| Formula | Space group | Functional | Result | observed |
|---|---|---|---|---|
| Ba2CoO4 | Cmcm | r2SCAN | magnetic moment 0.00 μB/atom | - |
| Na₂LaBiS₄ | C2 | r²SCAN+rVV10 | density 4.48 g/cm³; energy above competing phases 4 meV/atom; cohesive energy 4.17 eV/atom | - |
| CsBiF₄ | P3̄m1 | HSE06 | calculated band gap 6.09 eV | - |
| Lu2OCl | P-3m1 | r²SCAN+rVV10 | formation energy -2.36 eV/atom | - |
| PtICl | R-3m | HSE06 | calculated least direct gap 2.23 eV | - |
| Li7VF9 | Cm | r²SCAN+U | calculated least direct gap 3.90 eV | - |
| LiScPtZn | F-43m | r2SCAN | ratio of the density of states at the Fermi level to its mean on the fuller side 2.28; mean density of states on the fuller side 0.39 per eV per atom | - |
| TlCdICl₂ | C2/c | r²SCAN+rVV10 | magnetic moment 0.00 μB/atom | - |
| CsPdVF₆ | Imma | r²SCAN+U | volume 16.7 Å³/atom | - |
| BaAu₂GeSe₄ | I222 | r²SCAN+rVV10 | formation energy -0.77 eV/atom | - |
| cadmium tellurite | Aem2 | r²SCAN+rVV10 | formation energy -1.21 eV/atom | CdTeO3 (amorphous): formation enthalpy -618 kJ/mol |
| CuAl2PN4 | I-42m | AFQMC on cohesion (against r²SCAN) | correction by AFQMC to the cohesive energy 0.01 eV per atom | - |